Crystal & Symmetry & Functional & Volume [Å^3/atom] \\
\hline
Sn$_2$ZrHfBa$_4$O$_{12}$ & No. 139 & PBE & 14.8 \\